First-principles data

rhombohedral ZnCdO<sub>2</sub> [R3m] was studied in DFT (PBE), where its lattice constant a equals 3.428 Å, its unit-cell parameter c equals 17.23 Å, its density equals 5.963 g/cc, its average nearest-neighbor distance equals 2.049 Å, its shortest bond length from Cd to its first coordination sphere equals 2.193 Å and its longest center-to-vertex distance in the Cd coordination polyhedron equals 2.228 Å.

Experimentally, unstrained SrWO4 (scheelite, I41/a) has a density of 6.35 g/cm³ (calculated from X-ray cell). Experimentally, unstrained SrWO4 (tetragonal, I41/a) has a = 5.4, c = 11.9 Å. scheelite SrWO4 [I41/a] (+2.4% uniaxial strain along [001]) was studied in DFT (PBEsol), where its lattice constant a equals 5.389 Å, its unit-cell parameter c equals 12.13 Å, its density equals 6.327 g/cc, its average nearest-neighbor distance equals 1.930 Å, its shortest bond length from W to its first coordination sphere equals 1.798 Å and its longest center-to-vertex distance in the W coordination polyhedron equals 1.798 Å.

rhombohedral NbZr<sub>3</sub>C<sub>4</sub> [R-3m] (biaxially strained by +0.5% in the (0001) plane) was studied in DFT (PBE), where its lattice constant a equals 3.303 Å, its unit-cell parameter c equals 32.15 Å, its density equals 6.801 g/cc, its average nearest-neighbor distance equals 2.318 Å, its shortest bond length from Nb to its first coordination sphere equals 2.281 Å and its longest center-to-vertex distance in the Nb coordination polyhedron equals 2.281 Å.

Within DFT (PBE), tetragonal Pd<sub>5</sub>PtFe<sub>6</sub> [P4/mmm] is found to have a lattice constant a of 2.708 Å, a unit-cell parameter c of 22.66 Å, a density of 10.62 g/cc, an average nearest-neighbor distance of 2.687 Å, a shortest bond length from Pt to its first coordination sphere of 2.691 Å and a longest center-to-vertex distance in the Pt coordination polyhedron of 2.708 Å.

Within PBE+U, monoclinic W<sub>2</sub>Mn<sub>2</sub>O<sub>7</sub> [C2/m] is found to have a lattice constant a of 12.16 Å, a unit-cell parameter b of 3.880 Å, a unit-cell parameter c of 6.470 Å and an angle β between the conventional lattice vectors a and c of 91.40 deg.

Within PBE+D3(BJ), TaMoS4 [P-6m2] is found to have a lattice constant a of 3.227 Å, a unit-cell parameter c of 12.00 Å, a density of 6.213 g/cc and an average nearest-neighbor distance of 2.433 Å.

Within DFT (r2SCAN), Mo6SbS8 [R-3] is found to have a lattice constant a of 9.250 Å, a unit-cell parameter c of 11.22 Å, a density of 5.715 g/cc, an average nearest-neighbor distance of 2.428 Å, a shortest bond length from S to its first coordination sphere of 2.396 Å and a longest center-to-vertex distance in the S coordination polyhedron of 2.664 Å.

Within PBE+D3(BJ), trigonal Pt<sub>3</sub>TeSe<sub>5</sub> [P3m1] is found to have a lattice constant a of 3.824 Å, a unit-cell parameter c of 14.54 Å, a density of 9.994 g/cc and an average nearest-neighbor distance of 2.554 Å.

Within rev-vdW-DF2, monoclinic MoCrO<sub>6</sub> [P2<sub>1</sub>/m] is found to have a lattice constant a of 4.041 Å, a unit-cell parameter b of 3.575 Å, a unit-cell parameter c of 13.65 Å, a density of 4.109 g/cc, an average nearest-neighbor distance of 1.710 Å and an angle β between the conventional lattice vectors a and c of 90.25 deg.

orthorhombic NbZrPbSnO<sub>6</sub> [Imm2] (+3% [100] uniaxial strain) was studied in DFT (r2SCAN), where its lattice constant a equals 5.964 Å, its unit-cell parameter b equals 5.714 Å, its unit-cell parameter c equals 8.346 Å, its density equals 7.076 g/cc, its average nearest-neighbor distance equals 2.081 Å and its shortest bond length from Sn to its first coordination sphere equals 2.383 Å.

monoclinic Ti<sub>2</sub>WHfSi<sub>4</sub> [Pm] (biaxially strained by -1.5% in the (001) plane) was studied in DFT (PBEsol), where its lattice constant a equals 4.918 Å, its unit-cell parameter b equals 3.628 Å, its unit-cell parameter c equals 6.560 Å, its density equals 8.091 g/cc, its average nearest-neighbor distance equals 2.455 Å and its shortest bond length from Hf to its first coordination sphere equals 2.576 Å.

Within DFT (PBE), tetragonal HfZrBa<sub>2</sub>O<sub>6</sub> [P4/mmm] (pressure: 10 GPa) is found to have a lattice constant a of 4.139 Å, a unit-cell parameter c of 8.279 Å, a density of 7.498 g/cc, an average nearest-neighbor distance of 2.236 Å and a mean bond length between the Hf site and its 6 nearest neighbours of 2.065 Å.